Calculated properties

1. (201) Sc3Se2S2 surface (C2/m, No. 12): r2SCAN+rVV10 work function φ 4.1 eV
2. Ir2BeAl (Fm-3m), (210) surface: r2SCAN work function φ 4.6 eV
3. (10-14) ScNbC2 surface (R-3m, No. 166): r2SCAN work function φ 4.2 eV
4. Pr2ScSi2 (P4/mbm), (111) surface: r2SCAN work function φ 3.6 eV
5. (331) C15 CaPd2 surface (Fd-3m, No. 227): r2SCAN work function φ 3.2 eV
6. (213) TaFe2B2 surface (I4/mmm, No. 139): r2SCAN work function φ 4.7 eV
7. (113) Zr2Cu2Si3 surface (P4/nmm, No. 129): r2SCAN work function φ 4.4 eV
8. (001) LaY2Ge4 surface (Immm, No. 71): r2SCAN work function φ 2.3 eV
9. (100) RuB4 surface (Pmmn, No. 59): r2SCAN work function φ 5.0 eV
10. (211) L12 Pt3Pb surface: r2SCAN work function φ 4.6 eV
11. Mo6Co7 (R-3m), (01-12) surface: r2SCAN work function φ 4.5 eV
12. Mg6Pt (Cmcm), (101) surface: r2SCAN work function φ 3.5 eV